First-principles data

According to HSE06+D3(BJ), a neutral Se-site vacancy (next to 2 Sn and 1 Ta) in ZrTaSn2Se8 (P2/m) (36-atom cell) has a density of states within about 0.4 eV of the Fermi level of 0.117 states/eV per atom. At the optB88-vdW level, La2Cu4AlSn3 (P-4m2) shows a density of states within about 0.4 eV of the Fermi level of 0.406 states/eV per atom. At the PBEsol level, a neutral Co-site vacancy (next to 5 Co, 4 Mn and 3 Ni) in Mn2Fe3Co4Ni3 (Cm) (36-atom cell) (remark: doubtful: the cells may be in different spin or electronic states, so their differences needn't come from the stated change) shows a density of states within about 0.4 eV of the Fermi level of 1.366 states/eV per atom, a spin polarisation near the Fermi level of -8.08 %, a net spin moment of the cell of 38.51 μB and a largest spin moment on one atom of 2.353 μB. According to HISS, a neutral Ag-on-Au antisite in AuAg2 (I4/mmm) (27-atom cell) has a density of states within about 0.4 eV of the Fermi level of 0.242 states/eV per atom. According to r2SCAN, HfZr4NbN6 (P3m1) has a density of states within about 0.4 eV of the Fermi level of 0.333 states/eV per atom. According to MS-PBEl, Rh2CuAl3 (P2/m) (remark: doubtful: the cells may differ in a second way, such as a distortion that only some of them made, so their differences needn't come from the stated change) has a density of states within about 0.4 eV of the Fermi level of 0.379 states/eV per atom. At the PBEsol level, CrSnS2 (P-1) shows a density of states within about 0.4 eV of the Fermi level of 0.489 states/eV per atom and a largest spin moment on one atom of 2.380 μB. According to PBEsol, BaCu2InS4 (I-42m) (remark: doubtful: the average over energy may be far from the value at the Fermi level itself, and can even change the other way) has a density of states within about 0.4 eV of the Fermi level of 0.325 states/eV per atom. At the HSE06 level, Zn at the Al position (3-fold site) in π-Mg3FeAl9Si5 (1 in 18) shows a density of states within about 0.4 eV of the Fermi level of 0.157 states/eV per atom. According to HSE06, Ti2IrAl3 (P63/mmc) has a density of states within about 0.4 eV of the Fermi level of 0.397 states/eV per atom, a spin polarisation near the Fermi level of 24.56 % and a largest spin moment on one atom of 1.095 μB. According to SG4, a neutral vanadium antisite on the Pd site in VPt4Pd2 (C2/m) (28-atom cell) has a density of states within about 0.4 eV of the Fermi level of 1.025 states/eV per atom. At the PBEsol level, a neutral S-site vacancy in Mo3S3Br (R-3) (28-atom cell) shows a density of states within about 0.4 eV of the Fermi level of 0.514 states/eV per atom.